DFT results

compound & system & theory & remark & most stable charge state q with Fermi level at the valence-band maximum of β-Ga$_{2}$O$_{3}$ [e] & stable charge with the Fermi level at the CBM of β-Ga$_{2}$O$_{3}$ [e] \\
\hline
oxygen vacancy near the a-SiO$_{2}$/β-Ga$_{2}$O$_{3}$(010) interface & site 3.7 Å inside β-Ga$_{2}$O$_{3}$, measured from interface 1, coordinated by 3 Ga & TASK & one site in one model; shallow levels aren't counted & 2 & 0.00 \\
H_i near a-Al$_{2}$O$_{3}$ on β-Ga$_{2}$O$_{3}$(-201) & 4.3 Å into the β-Ga2O3 from interface 1, bonded to 1 O at charge +1, bonded to 2 Ga at charge -1 & TASK & one site in one model; shallow levels aren't counted & 1 & -1 \\